According to RPBE//rev-vdW-DF2, the loss of one H atom from adsorbed HCN to the Ru(10-11) surface, leaving CN* and H* has an activation barrier from the adsorbed reactant of 0.50 eV and an energy of the transition state relative to the gas-phase reactant of -1.09 eV.

According to rev-vdW-DF2, CCCCO* dissociation into CCC* and CO* on Mo(110) (remark: this method missed its lab check) has an activation barrier from the adsorbed reactant of 0.63 eV.

According to optB88-vdW//rev-vdW-DF2, RhO(CH<sub>2</sub>CHCHCH<sub>2</sub>)* dissociation into RhO* and CH<sub>2</sub>CHCHCH<sub>2</sub>* on Rh(111) (remark: the same calculation in rev-vdW-DF2 missed its lab check; close to its periodic image, so may depend on the cell's size) has an activation barrier from the adsorbed reactant of 0.56 eV.